DFT results

Compound	Case	Method	Remark	Result
GaN (P63mc) with Se on 1.39% of the N sites (6.1×10²⁰ cm⁻³)	periodic array of neutral dopants, at the undoped r2SCAN lattice, site symmetry 3m	DFT (r2SCAN)	not checked against measurements	mean radius R_1 of the first coordination shell of Se 2.322 angstrom; shortest nearest-neighbour bond length at the selenium atom 2.317 angstrom; length of the longest bond between selenium and its nearest neighbours 2.337 angstrom; off-site displacement of the selenium atom 0.04 angstrom; average nearest-neighbor distance of the replaced atom in the undoped crystal 1.948 angstrom
GaN (space group P63mc) doped with 2.7×10²¹ cm⁻³ Se (6.25% of the N sublattice)	ordered neutral dopants, r2SCAN lattice parameters of the pristine host, site symmetry 3m	DFT (r2SCAN)	not checked against measurements	mean radius R_1 of the first coordination shell of Se 2.306 angstrom; shortest nearest-neighbour bond length at the selenium atom 2.301 angstrom; length of the longest bond between selenium and its nearest neighbours 2.320 angstrom; off-site displacement of the selenium atom 0.01 angstrom; average nearest-neighbor distance of the replaced atom in the undoped crystal 1.948 angstrom
InP (space group F-43m) doped with 3.1×10²⁰ cm⁻³ Se occupying 1.56% of the P sublattice	periodic supercell, dopant charge state q = 0, undoped r2SCAN+rVV10 cell parameters, site point group -43m	DFT (r2SCAN)	not checked against measurements	mean radius R_1 of the first coordination shell of Se 2.713 angstrom; off-site displacement of the selenium atom 0.00 angstrom; average nearest-neighbor distance of the replaced atom in the undoped crystal 2.549 angstrom
GaAs (F-43m) with Se on 1.56% of the As sites (3.4×10²⁰ cm⁻³)	periodic array of neutral dopants, at the undoped r2SCAN lattice, site symmetry -43m	DFT (r2SCAN)	not checked against measurements	mean radius R_1 of the first coordination shell of Se 2.559 angstrom; off-site displacement of the selenium atom 0.00 angstrom; average nearest-neighbor distance of the replaced atom in the undoped crystal 2.454 angstrom